Calculations on GaBNP [#12] with r2SCAN+D3(BJ) yield an average layer-to-layer distance of 6.031 Å.

With r2SCAN+D3(BJ), we obtain for ZrTiSe₂Te₂ [#6] an average layer-to-layer distance of 6.481 Å.